Calculated properties

crystal	space group	case	experimental value	method	remark	result
BiGaO6W	P312	-	-	r2SCAN+D3(BJ)	-	lowest zone-center optical phonon frequency (negative if imaginary) -75.99 1/cm; ε$_∞$ (isotropic average) 5.856; n$_∞$ (orientational average) 2.420; optical birefringence (extraordinary minus ordinary) 0.036
ordered In$_{0.4}$Ga$_{0.6}$As	Imm2	-	-	PBEsol	-	volume 24.8 A^3/atom
Mg$_5$ZnO$_6$	P4/mmm	+2% biaxial strain in the (001) plane	-	rigid-ion Morse (force field)	-	energy difference ΔE with respect to the unstrained lattice 7.042 meV atom⁻¹; mean in-plane stress σ$_∥$ (positive = tensile) 5.663 GPa
Si$_4$GeC$_3$	Cm	-	-	r2SCAN	-	mean density of states in a window of roughly ±0.4 eV centred on E$_F$ 0.149 states/eV per atom; highest Γ-point phonon frequency of the simulation cell 813.7 1/cm; energy of mixing ΔE$_{mix}$ (reference states: SiGe and SiC, both in space group C2/m) 105.5 meV atom⁻¹
Al3W2V	P4/mmm	on the lattice of Ta3W2V	-	r2SCAN	-	lowest zone-center optical phonon frequency (negative if imaginary) 106.2 1/cm
Cs2SrSn2SeS3	Cm	-	-	r2SCAN	doubtful	harmonic mean of the directional hole effective masses 0.692 m_0
In$_2$PtAg	P4/mmm	-	-	r2SCAN	-	volume 18.9 A^3/atom
BaPd$_2$Pt$_2$Ag	Imm2	-	-	PBEsol	-	theoretical density 12.55 g/cm³; mean distance to the closest neighbouring atom 2.832 Å; unit-cell edge length a 5.357 Å; cell parameter along the b axis 5.471 Å; cell parameter along the c axis 7.662 Å; average distance from the Ba site to its 16 nearest neighbors 3.211 Å
ZrSi2-type HfSi$_2$	-	+1.5% biaxial strain in the (010) plane	-	PET-OMat-S (machine-learned potential)	-	energy difference ΔE with respect to the unstrained lattice 5.618 meV atom⁻¹; mean in-plane stress σ$_∥$ (positive = tensile) 3.603 GPa
Ag4SnSb	C2/m	-	-	PBEsol	-	shear modulus (VRH average) 28.33 GPa; Young's modulus E in the Hill approximation 76.47 GPa; VRH Poisson's ratio 0.349; longitudinal sound velocity v$_l$ (polycrystalline) 3.617 km/s; transverse elastic wave velocity in the polycrystal 1.740 km/s; Debye temperature from elastic constants 215.0 K
PtAg$_5$	P-6m2	-	-	HSE06	doubtful: it includes the strain energy of another functional's geometry	ΔH$_f$ -0.02 eV/atom
1T-TiS$_2$	P-3m1	-2% uniaxial strain along [11-20]	-	vdW-DF3-opt1	-	mean density of states in a window of roughly ±0.2 eV centred on E$_F$ 0.202 states/eV per atom; average Fermi velocity 3.332 10⁵ m/s; energy difference ΔE with respect to the unstrained lattice 3.229 meV atom⁻¹; stress along the uniaxial loading direction (positive for tension) -2.911 GPa
ordered Hf$_{0.25}$Zr$_{0.75}$N	Pmmm	-	-	optPBE-vdW	-	ΔH$_f$ -1.89 eV/atom
ordered Hf$_{0.5}$Zr$_{1.5}$Ni	P4mm	-	-	PBEsol	-	bulk elastic modulus 134 GPa
Cs3InP2	Ibam	-	-	r2SCAN	-	theoretical density 4.152 g/cm³; mean distance to the closest neighbouring atom 3.086 Å; unit-cell edge length a 8.328 Å; cell parameter along the b axis 15.61 Å; cell parameter along the c axis 7.084 Å; average distance from the Cs site to the atoms in its nearest-neighbour shell 3.778 Å
ordered BaI$_{0.5}$Br$_{1.5}$	P-4m2	-	-	PBEsol	-	computed E$_g$ (direct) 4.080 eV
SrGaN	P4/nmm	-3% uniaxial strain along [100]	-	optB88-vdW	-	volume 18.9 A^3/atom
MgAuZn$_2$	I-4m2	-	-	PET-OMat-S (machine-learned potential)	-	ΔH$_f$ -0.27 eV/atom
Ti$_3$Fe$_2$Ga$_3$	P-62m	-	-	MACE-MPA-0 (machine-learned potential)	-	volume 14.2 A^3/atom
Zr3N4	R-3m	+1.6% biaxial strain in the (0001) plane	unstrained Zr3N4 (cubic Th3P4 type, I-43d): band gap = 1.6 eV (direct; spectroscopy combined with theory, soft X-ray spectroscopy)	GW (G0W0@HSE06)	-	computed E$_g$ (direct) 1.737 eV
K2PbGeBr6	R3	at 1.5 GPa	-	HSE06	without LO-TO splitting	ω$_{max}$(Γ) 163 1/cm
Ag$_3$PS$_4$	I-42m	-	-	HSE06	-	average electron effective mass 0.24 m_0
ordered BeZn$_{1.5}$Cd$_{0.5}$Se$_2$Te	P1	-	-	r2SCAN	-	ΔH$_f$ -0.71 eV/atom
NaSnP	P6$_3$mc	-	-	rev-vdW-DF2	-	computed E$_g$ (direct) 1.033 eV